DFT results

Crystal & Symmetry & Case & Functional & Remark & Result & measured \\
\hline
wurtzite ZnO & P63mc & vacancy of O, net spin 1 μB at charge +1 and 0 μB at charge 0 & HSE06 & one charge is never the lowest (negative U) & mass-weighted displacement ΔQ between the charge states (+1/0) 5.43 amu^½ Å; largest displacement of an atom between the charge states (+1/0) 0.36 Å & - \\
gas-phase dissociative ionization e⁻ + ZrCl2(NMe2) → ZrCl(NMe2)⁺ + Cl + 2 e⁻ & - & - & B2GP-PLYP-D3(BJ)//ωB97X-D3(BJ) & not checked against measurements & thermochemical threshold energy at 0 K 11.61 eV & - \\
diffusion of the Si self-interstitial along the metastable form of the coincidence interface of C54 TiSi2(001) with N-terminated wurtzite AlN(000-1) & - & matched at 4:9 surface cells, rotated by 0.1°, AlN strained by 2.5% and 1.9%, with a the shortest axis and c the longest & RPBE & the same calculation in r2SCAN missed its lab check; an idealized interface; the defect's lowest form includes an antisite, and might come apart; the clean interface may be only metastable & migration barrier (along [110]) 1.14 eV; migration barrier (in the plane, perpendicular to [110]) 1.14 eV; migration barrier in the easiest direction minus the bulk's 1.06 eV; migration barrier in the easiest direction minus the bulk's, plus the segregation energy -1.08 eV & - \\
gas-phase reaction ZnH(OiPr) → ZnH2 + Me2CO & - & - & r²SCAN-D4//PBE0-D3(BJ) & not checked against measurements & reaction enthalpy at 298 K 96.5 kJ/mol & - \\
bare W(100) & - & one impact of a neutral 15 eV He atom, incident along the normal, on a line that passes 1.65 Å from W at the top and 1.80 Å from W at the top, slab at 0 K, at the moment of the greatest force on the projectile & r²SCAN molecular dynamics & one trajectory, not a mean & force on the projectile 42.1 eV/Å; distance from the projectile to the nearest W atom 1.17 Å; depth of the projectile (below the host's highest atom, negative above it) 0.47 Å; kinetic energy of the projectile 0.65 eV & - \\
reaction CuCl* + Zn* → ZnCl* + Cu* on Cu(111) & - & - & rev-vdW-DF2 & the saddle is only one stage's, and another may be higher; DFT didn't follow the whole path & Cu-Cl distance in the transition state (breaking bond) 2.10 Å; Cl-Zn distance in the transition state (forming bond) 4.17 Å; magnitude of the transition state's imaginary frequency (rigid slab) 27 cm-1; net Bader charge on the adsorbate in the transition state -0.04 e; zero-point correction to the forward barrier 0.00 eV & - \\
Si_Hf defect near the interface between amorphous HfO$_{2}$ and the amorphous InGaZnO$_{4}$ beneath it & - & interface 2, depth 2.5 Å into a-HfO$_{2}$, 6 oxygen neighbors & HSE06 & one site in one model; a metastable level; the glass itself may hold the carrier; includes a wider rearrangement of the stack; this method missed its lab check & transition level above valence band of amorphous HfO2 (+1/0) 0.43 eV; transition level below conduction band of amorphous HfO2 (+1/0) 5.13 eV & - \\
GaMe3 adsorbed on bare anatase TiO2(101) & - & molecular adsorption, coverage 0.86 nm⁻² & r²SCAN+rVV10 & - & shortest bond from adsorbate Ga to surface O 2.13 Å; largest change in Ga-C bond length on adsorption 0.030 Å; largest change in C-H bond length on adsorption 0.010 Å & - \\
amorphous SiO$_{2}$ with a surface concentration of 1.4 free –OH sites/nm² & - & etch step (*O)3SiF + HF(g) + HF(g) → (*O)2SiF2 + *OH + HF(g) (HF breaking the Si-O back bond, with a second HF as the proton's relay), cleavage of the 1.66 Å bond of the Si initially coordinated by F at 1.58 Å and O at 1.62, 1.64 and 1.66 Å, cell area 1.45 nm² & HSE06-D3(BJ)//r²SCAN+rVV10 & one patch of a glass that a learned potential made; one site of one small amorphous model; the surface is metastable, as it has a lower form & calculated gap of the thin slab with its surface states (before the step) 6.88 eV; highest occupied level of the slab (before the step, relative to vacuum) -9.00 eV; lowest unoccupied level of the slab (before the step, relative to vacuum) -2.13 eV; calculated gap of the thin slab with its surface states (at the transition state) 6.87 eV; calculated gap of the thin slab with its surface states (after the step, with any gaseous product gone) 7.12 eV; highest occupied level of the slab (after the step, with any gaseous product gone, relative to vacuum) -9.23 eV & - \\
baddeleyite-type HfO$_{2}$ & - & sodium substituting for hafnium (NaHf), μ$_{tot}$(q = 0) = 1 μB, μ$_{tot}$(q = -1) = 0 μB, q = -1 in a metastable atomic configuration & r²SCAN & one vibration describes it poorly; such values missed their lab check & effective phonon energy (charge 0, along the 0/-1 configuration coordinate) 19 meV; Huang Rhys factor (charge -1, from the geometry of charge 0) 44; effective phonon energy (charge -1, along the 0/-1 configuration coordinate) 32 meV; emission width at 0 K (electron capture at charge 0) 0.47 eV & - \\
HfN(100) surface step HfHN(a) → HfH(a) + N(a) (Hf/N-terminated face) & - & - & harmonic transition-state theory on optB88-vdW//rev-vdW-DF2 & the same calculation in rev-vdW-DF2 missed its lab check on barriers; the program warned about an electronic state; the saddle has no imaginary mode on a rigid slab & log10 of the forward rate constant in s⁻¹ (200 °C) -17.0; log10 of the forward rate constant in s⁻¹ (300 °C) -11.9; log10 of the forward rate constant in s⁻¹ (400 °C) -8.3; log10 of the backward rate constant in s⁻¹ (300 °C, per site at unit coverages) 12.8 & - \\
O in-diffusion at Al/Co-terminated CoAl(110) & - & weakest-bound atom of a 10.3 atoms/nm² O adlayer (7 per supercell), from its preferred adsorption site to its preferred subsurface site in the top 2.15 Å, others still adsorbed & r²SCAN+rVV10 + harmonic transition-state theory on rescaled rev-vdW-DF2 geometries and vibrations & not checked against measurements; the slab may have a lower magnetic state; magnetic, but relaxed without spin & log10 of the rate constant in s⁻¹ (200 °C) -2.8; log10 of the rate constant in s⁻¹ (300 °C) -0.1; log10 of the rate constant in s⁻¹ (400 °C) 1.8 & - \\
the reaction HCOOH* → CHOH* + O* on Ir(111) precovered with 11.6 F per nm² & - & 1.03 nm² cell & harmonic transition-state theory on rev-vdW-DF2 & this method missed its lab check on clean surfaces' barriers & log10 of the forward rate constant in s⁻¹ (200 °C) -6.1; log10 of the forward rate constant in s⁻¹ (300 °C) -2.9; log10 of the forward rate constant in s⁻¹ (400 °C) -0.6; log10 of the backward rate constant in s⁻¹ (300 °C, per site at unit coverages) 0.5 & - \\
CHCHCCHCH adspecies on the Si termination of NiSi$_{2}$(111) & - & - & rev-vdW-DF2 & - & net Bader charge on the adsorbate -2.11 e; work function change on adsorption (one adsorbate per 1.15 nm²) -0.37 eV; highest harmonic wavenumber of the adsorbate 3060 cm-1 & - \\
gaseous AlCl2(Me-amd) & - & name: dichloro(N,N'-dimethylacetamidinato)aluminium & B2GP-PLYP-D3(BJ)//ωB97X-D3(BJ) & not checked against measurements; the ion is at best metastable & anion vertical detachment energy 1.08 eV & - \\
gaseous AlOF & - & name: fluorooxoaluminium & ωB97X-D3(BJ) & - & zero-point energy 0.148 eV & - \\
InGaZnO$_{4}$ (amorphous) & - & O atom (bonded to 3 Ga; 2.65 Å from the defect) at an O vacancy (charge +2; the missing O was bonded to 2 Ga and 1 Zn; nearest metals Zn at 1.6 Å, Ga at 2.3 Å, Ga at 2.3 Å, Ga at 2.6 Å and Ga at 3.2 Å) & r²SCAN & such values missed their lab check; a learned potential made the glass & quadrupole coupling C_Q of ¹⁷O 4.62 MHz; field-gradient asymmetry η 0.16 & - \\
wet-etch step in which HF and H$_{3}$O⁺ in water jointly break the Zr-O bond of the ZrO$_{2}$ cluster model Zr(OH)$_{2}$F-OZr(OH)$_{3}$ & - & 3 additional H2O treated explicitly, pre-associated etchant at 1 mol dm⁻³, initial addition of the new group to the metal as an alternative to the lowest route found & ωB97M-V/C-PCM//B3LYP-D4 & this method missed its lab check; the metal has fewer neighbors than in many solids, so may react far more easily than its film; the metal may hold too few waters; ωB97M-V's barriers on metals are below measured ones; forms with a further bridge, which can be much lower, were left out & Gibbs energy barrier at 25 °C (largest rise from the reactants or any minimum reached first) 73.8 kJ/mol & - \\
amorphous In-Ga-Zn oxide (In:Ga:Zn = 10:1:1) & - & O atom (bonded to 4 In; 3.15 Å from the defect) at an O vacancy (charge 0; the missing O was bonded to 3 In; nearest metals In at 1.8 Å, In at 1.8 Å, In at 3.0 Å, In at 3.2 Å and In at 3.5 Å) & r²SCAN & not checked against measurements; a learned potential made the glass; with the core hole its sign may differ & initial-state O 1s binding-energy shift (relative to its element's mean in the defect-free film) -0.08 eV; initial-state O 1s binding-energy shift (relative to the same atom without the defect) -0.06 eV & - \\
Zn-doped wurtzite GaN with 18.8% cation substitution and compensating N vacancies on 6.25% of N sites & - & zero pressure, single Ga$_{39}$Zn$_{9}$N$_{45}$ SQS realization, uniform (no nucleation or domain walls) switching through the layered hexagonal structure & PBEsol & - & spontaneous polarization (half the charge switched along c) 119.4 μC/cm² & - \\
gas-phase dissociation ScHEt2 → ScEt2 + H & - & - & ωB97M-V//ωB97X-D3(BJ) & not checked against measurements & bond dissociation energy at 0 K 3.29 eV & - \\
gas-phase reaction TiF4(NH2Me) → TiF4 + MeNH2 & - & - & ωB97M(2)//PBE0-D3(BJ) & not checked against measurements & bond dissociation enthalpy at 298 K 87.9 kJ/mol & - \\
N on O's site in amorphous Ga-Zn oxide (Ga:Zn = 1:5) & - & at an O site originally bonded to Zn at 1.90 Å, Zn at 1.95 Å, Zn at 1.99 Å, Zn at 2.06 Å, Fermi level at the conduction band minimum, against ½N2 and ½O2 & HSE06 & a learned potential made the glass; not checked against measurements, and a related check on crystals missed; a single hole may be bound too weakly; one site in one model & formation energy (charge 0) 4.59 eV & - \\
gas-phase dissociation AsCl2(NEt2)⁻ → AsCl(NEt2)⁻ + Cl & - & - & ωB97M-V//ωB97X-D3(BJ) & not checked against measurements & dissociation energy at 0 K 3.24 eV & - \\
K + Y system (two neutral atoms in free space) & - & lowest state found, V(r)/(Z_1Z_2e²/4πε_0r) & scalar-relativistic r²SCAN & not checked against measurements & screening function (2 Å apart) 0.000791; screening function (2.2 Å apart) 0.000435; screening function (2.4 Å apart) 0.000229; screening function (2.6 Å apart) 9.73e-05; screening function (2.8 Å apart) 8.69e-06; screening function (3 Å apart) -4.9e-05 & - \\
AlCl$_{2}$(ads) → AlCl(ads) + Cl(ads) on IrAl(110) with mixed Al/Ir termination & - & - & harmonic transition-state theory on RPBE//rev-vdW-DF2 & - & log10 of the forward rate constant in s⁻¹ (200 °C) 9.0; log10 of the forward rate constant in s⁻¹ (300 °C) 9.6; log10 of the forward rate constant in s⁻¹ (400 °C) 10.0; log10 of the backward rate constant in s⁻¹ (300 °C, per site at unit coverages) 11.0 & - \\
wz-GaN:Ca,Ta with 16.7% Ca and 8.33% Ta as percentages of all cation sites & - & zero pressure, single Ga$_{36}$Ca$_{8}$Ta$_{4}$N$_{48}$ SQS realization, uniform (no nucleation or domain walls) switching through the layered hexagonal structure & HSE06 on r²SCAN+rVV10 geometries & not checked against measurements & switching barrier 333.4 meV per formula unit & - \\
diamond-cubic Ge & - & lithium interstitial (Li$_{i}$) & r²SCAN with HSE06 band edges + a hydrogenic model with r²SCAN's band mass & an unsure finite-size correction; a lower state may be missing; spin-orbit coupling matters here, and is left out; too shallow, from the light mass at Γ; this method missed its lab check & transition level above valence band (+1/0) 0.76 eV; transition level below conduction band (+1/0) 0.00 eV & Ge (Fd-3m): defect level below the conduction band 0.0093 eV (for Li, donor, interstitial, dilute limit) \\
wurtzite AlN with Ca on 4.17% of the cation sites and V on 2.08% of the cation sites & - & stress-free, one quasi-random Al45Ca2VN48 cell & r²SCAN+rVV10 & - & volume per cation site 21.27 Å³; c/a ratio 1.595; mean internal parameter u 0.3826 & - \\
amorphous Ga2O3 & - & Ga atom (bonded to 5 O at 1.82 to 2.32 Å), defect-free, quenched sample 4 & r²SCAN with semicore states & such values missed their lab check; a learned potential made the glass & quadrupole coupling C_Q of ⁷¹Ga -26.8 MHz & - \\
m-ZrO$_{2}$ (111) slab in vacuum (P21/c, 5 cation layers) & - & adsorbate density 3 H$_{2}$O/49 Å² on each face & r²SCAN+rVV10 & not checked against measurements & mean cation Bader charge in cation layer 1 (counted from the surface, mean of both faces) 2.68 e; mean cation Bader charge in cation layer 2 (counted from the surface, mean of both faces) 2.67 e; mean cation Bader charge in cation layer 3 (counted from the surface, mean of both faces) 2.67 e & - \\
amorphous mixed oxide of indium, gallium and zinc in the atomic proportions 1:1:2 & - & O atom (neighbours Ga at 1.81 Å (which has 3 O), In at 2.10 Å (6 O), In at 2.25 Å (6 O); 2.85 Å from the defect) at an O vacancy (charge +1; the missing O was bonded to 1 Ga and 3 Zn; nearest metals Ga at 1.8 Å, Zn at 2.1 Å, Zn at 2.2 Å, Zn at 2.2 Å and In at 2.9 Å) & r²SCAN & not checked against measurements; a learned potential made the glass; it may ionize in a larger cell; this form is never the stable one in HSE06 & isotropic ¹⁷O hyperfine coupling -45.7 MHz; principal ¹⁷O hyperfine value (smallest in size) -34.2 MHz; principal ¹⁷O hyperfine value (middle in size) -34.9 MHz; principal ¹⁷O hyperfine value (largest in size) -68.0 MHz & - \\